First-principles data

formula, system, theory, remark, Bader charge on the attacked Ti atom [e], q_Bader(leaving O) [e], Bader charge on the attacking H atom of the molecule [e], transferred-H Bader charge [e]
SrTiO₃ in the amorphous state, "reaction Ti-O + H2 → Ti-H + H-O of one molecule with one Ti-O bond, at one 1.98 Å bond picked for a low transition state, with the attacked Ti bonded to 5 O, and the leaving O to 3 Ti and 1 Sr at angles of 96°, 107° and 156° to the bond, at the transition state", r2SCAN+rVV10, a learned potential made the glass; other bonds change too; reducing the cations instead may be far more favourable; the attacked bond doesn't fully break, 2.21, -1.27, -0.52, 0.41